At the PBEsol level, In substituting for Al (next to 4 Ag and 8 Al) in AgAl3 [Cmmm] (1 in 24) shows a DOS near E_F (about ±0.4 eV) of 0.340 states/eV per atom.
According to GFN1-xTB (tight binding), Sb substituting for Se (next to 2 Nb and 1 W) in NbW2MoSe8 [Pmm2] (12.5% Sb) (remark: doubtful: the average over energy may be far from the value at the Fermi level itself, and can even change the other way) has a DOS near E_F (about ±0.4 eV) of 0.409 states/eV per atom.
At the PBEsol level, Bi substituting for Te in AgAlTe2 [R-3m] (1 in 14) shows a DOS near E_F (about ±0.4 eV) of 0.376 states/eV per atom.
According to PBE, a neutral silicon antisite on the carbon site in SiC [P6_3/mmc, no. 194] (36-atom supercell) has a DOS near E_F (about ±0.4 eV) of 0.121 states/eV per atom.
According to PBE, a neutral platinum antisite on the tellurium site in PtTe [R-3m, no. 166] (28-atom supercell) has a DOS near E_F (about ±0.4 eV) of 0.483 states/eV per atom.
According to PBEsol, cobalt on the platinum site in Ni9Pt2Mn [P2/m, no. 10] (1 out of 4) has a DOS near E_F (about ±0.4 eV) of 1.346 states/eV per atom, a spin polarization near the Fermi level of -38.44 %, a cell spin magnetic moment of 20.06 Bohr magnetons and a maximum atom-resolved spin moment of 3.108 Bohr magnetons.
According to MS2, a neutral aluminum antisite on the calcium site in Al2CaSi2 [P-3m1, no. 164] (+1% biaxial strain in the (0001) plane, 30-atom supercell) has a DOS near E_F (about ±0.4 eV) of 0.153 states/eV per atom.
According to r2SCAN, a neutral Ni vacancy in NiAs-type NiTe [P63/mmc] (under +0.5% of biaxial strain in the (0001) plane, 32-atom cell) has a DOS near E_F (about ±0.4 eV) of 0.603 states/eV per atom.